Computed values

We ran PET-MAD-S 1.6 (machine-learned potential) on trigonal ordered Si₀.₅Ge₀.₅ (P3m1) (+4.5% (0001) biaxial strain, out-of-plane dimension fixed) and found that its energy relative to the unstrained structure is 48.34 meV atom⁻¹ and its average in-plane stress (tensile positive) is 7.298 GPa.
When cubic MgCdIn (F4̄3m) is calculated with PBEsol, the density of states within about 0.4 eV of the Fermi energy is 0.373 states/eV per atom and the maximum zone-centre phonon frequency ω_max of the modelled cell is 192.8 1/cm.
We ran WC on tetragonal ScTaO₄ (scandium tantalate) (I4̄m2) (remark: doubtful: it includes the strain energy of another functional's geometry) and found that its enthalpy of formation is -3.23 eV per atom.
When orthorhombic magnesium silicon nitride (Pna2₁) (uniaxial strain ∥ [100]: +2.4%, transverse dimensions constant) is calculated with HSE06+BSE, the RI at 589 nm (incl. excitons) is 2.155.
We ran r2SCAN on orthorhombic ordered PbSe₀.₆Te₀.₄ (Immm) (at 1 GPa) and found that its maximum distance from Se to its first-shell neighbors is 3.161 Å and its relative volume change is -2.030 %.
When orthorhombic CsCuSe (Cmcm) (uniaxially strained by +2.4% along [100]) is calculated with PBE0+SOC, the lowest zone-center optical phonon frequency (negative if imaginary) is 21.84 1/cm.
When cubic ScPdSn (F4̄3m) is calculated with mBEEF, the enthalpy of formation is -0.97 eV per atom.
We ran HSE06 on hexagonal Cs₂CdZnP₂ (P6̄m2) and found that its calculated band gap is 0.87 eV.
We ran HSE06 on hexagonal Ni₂GaSb (P6̄m2) (at the lattice parameters of Ni₂SnSb) and found that its density of states within about 0.2 eV of the Fermi energy is 0.418 states/eV per atom and its average band velocity magnitude at EF is 8.169 10⁵ m/s.
When monoclinic Co₂Fe₃ (C2/m) is calculated with rev-vdW-DF2, the density of states within about 0.2 eV of the Fermi energy is 0.865 states/eV per atom, the spin polarisation of the electronic states near the Fermi level is -54.97 % and the maximum spin magnetic moment on a single atom is 2.510 Bohr magnetons.
When hexagonal InFeO₃ (P6₃/mmc) is calculated with HSE12s (remark: not the ground state), the calculated band gap is 2.87 eV.
We ran HISS+SOC on monoclinic CsHS (cesium hydrosulfide) (P2₁/m) and found that its calculated band gap is 4.69 eV.
When cubic H (hydrogen) (Pa3̄) (at 4 GPa) is calculated with PET-OMAD-S+D3(BJ) (machine-learned potential), the lowest zone-center optical phonon frequency (negative if imaginary) is -380.7 1/cm.
When rhombohedral Mo₂Ti₃Mn (R3̄m) (at the lattice parameters of Ta₂Ti₃Mn) is calculated with SevenNet-l3i5 (machine-learned potential) (remark: without LO-TO splitting), the highest optical phonon frequency at Γ is 387 1/cm.
When NbVB8 (C2/m) is calculated with TPSS (remark: doubtful: it includes the strain energy of another functional's geometry), the enthalpy of formation is -0.15 eV per atom.
When GaAlB2N4 (R3m) (-0.5% biaxial strain in the (0001) plane) is calculated with PBEsol (remark: without LO-TO splitting), the highest optical phonon frequency at Γ is 1150 1/cm.
We ran r2SCAN+rVV10 on tetragonal Rb₂MnI₄ (I4/mmm) and found that its calculated band gap is 2.84 eV.
We ran DD-RSH-CAM on cubic CuGaC₄N₄ (P4̄3m) (uniaxial strain ∥ [111]: +1.5%, transverse dimensions constant) (remark: doubtful: differences from other cells or methods may come from unequal k-meshes, smearings or other settings) and found that its calculated minimum direct band gap is 7.480 eV.
When orthorhombic YRhIn₂ (Cmcm) is calculated with HSE06, the enthalpy of formation is -0.80 eV per atom.
We ran HSE06 on monoclinic ordered PbSe₀.₇₅Te₀.₂₅ (C2/m) and found that its calculated band gap is 0.89 eV.
We ran PET-OMAD-S (machine-learned potential) on trigonal InAl₃N₂As₂ (P3m1) and found that its cell volume per atom is 17.4 Å3/atom.
We ran HSE06 on orthorhombic AsTaO₄ (Cmc2₁) and found that its calculated band gap is 4.12 eV.
We ran r2SCAN+D3(BJ) on monoclinic AsBi₃P₂ (Cm) and found that its density is 7.514 g cm⁻³, its ⟨dNN⟩ is 2.682 Å, its a is 11.70 Å, its unit-cell edge length b is 4.004 Å, its unit-cell edge length c is 8.224 Å and its ∠(a, c) of the conventional cell is 118.8 °.
When cubic Pt₇Ni (Fm3̄m) (biaxially strained by -1% in the (001) plane) is calculated with r2SCAN+rVV10 (remark: doubtful), the total magnetic moment per atom is 0.39 μB per atom.